Computed values

When C on N's site next to Ti on Al's site in wurtzite AlN (space group P63mc) (charge +1, spin 1/2, about C3v symmetry, nucleus: N with 4 Al at 1.89 to 1.93 Å, 5.04 Å from the atom with the most spin) is calculated with PBEsol on HSE06 geometries, the ¹⁴N Fermi contact hyperfine constant is 0.14 MHz, the nitrogen-14 anisotropic hyperfine parameter (A∥ − a)/2 is 0.41 MHz, the CQ(¹⁴N) is 0.24 MHz and the N↑ − N↓ in the atom's Voronoi cell is 0.007 electrons.